Crystal & Space group & Theory & Remark & Total magnetic moment per atom [μB per atom] \\
\hline
Tl4Mo5O17 & P-1 & DFT-r2SCAN & - & 0.00 \\
Y$_{6}$In$_{2}$N & Fm-3m & DFT-r2SCAN & the magnetic order is undecided & 0.07 \\
Ce2(CN2)N2 & P-3m1 & DFT-r2SCAN & - & 0.00 \\
Pt2Ag3 & R-3m & r2SCAN+rVV10 & - & 0.00 \\
PtZnGa & P42/mmc & MS2 & - & 0.00 \\
Co$_{2}$GaGe$_{2}$ & P-3m1 & revTPSS & - & 0.00 \\
La$_{3}$NiIr$_{2}$ & Pnma & DFT-r2SCAN & - & 0.00 \\
Cd$_{5}$Se$_{4}$S & R3m & DFT-r2SCAN & - & 0.00 \\
Sr$_{2}$Nb$_{5}$O$_{9}$ & P4/mmm & DFT-PBEsol & - & 0.00 \\
TbPt4Ag & F-43m & DFT-r2SCAN & 4f moments left out & 0.00 \\
CdTi(BO$_{3}$)$_{2}$ & R-3 & DFT-r2SCAN & - & 0.00 \\
Co$_{21}$In$_{2}$B$_{6}$ & Fm-3m & DFT-r2SCAN & - & 0.99 \\
potarite (PdHg) & - & DFT-r2SCAN & - & 0.00 \\
Ac$_{3}$VN$_{5}$ & I4/mcm & DFT-r2SCAN & - & 0.11 \\
WMo$_{2}$O$_{6}$ & P4$_{2}$/mnm & r2SCAN+U & - & 0.00 \\
AgRhO$_{2}$ & P6$_{3}$/mmc & r2SCAN+U+rVV10 & - & 0.00 \\
Sc$_{3}$GeS$_{2}$ & Immm & DFT-r2SCAN & - & 0.00 \\
Dy$_{5}$Zn$_{3}$ & I4/mcm & DFT-r2SCAN & 4f moments left out & 0.00 \\
Li$_{12}$Ag$_{6}$In & R-3 & DFT-r2SCAN & - & 0.00 \\
Ca12(SeO)(O2)5F12 & P1 & DFT-r2SCAN & - & 0.00 \\
BiCuSe & Pnma & r2SCAN+rVV10 & - & 0.00 \\
La$_{8}$Ir$_{24}$AuGa$_{15}$ & Cmm2 & DFT-r2SCAN & - & 0.00 \\
Cs16AgCu15Se16 & C2/m & HSEsol & - & 0.00 \\
Bi$_{2}$Fe$_{4}$O$_{9}$ & Pbam & r2SCAN+U & - & 0.00 \\
TaS5 & P21/m & DFT-r2SCAN & - & 0.00 \\
Mg$_{2}$In$_{2}$Se$_{4}$S & P-3m1 & r2SCAN+rVV10 & - & 0.00 \\
KAuO & I4/mmm & r2SCAN+rVV10 & - & 0.00 \\
Zr$_{3}$CoSi$_{3}$ & C2/m & DFT-r2SCAN & - & 0.00 \\
Al$_{2}$IrO$_{6}$ & P4$_{2}$/mnm & r2SCAN+rVV10 & - & 0.00 \\
Ca3RhSb2 & Pnma & r2SCAN+rVV10 & - & 0.00 \\
CuMg2GaSe4 & I-42m & r2SCAN+rVV10 & - & 0.00 \\
Rb2SrZn2O4 & C2/m & DFT-r2SCAN & - & 0.00 \\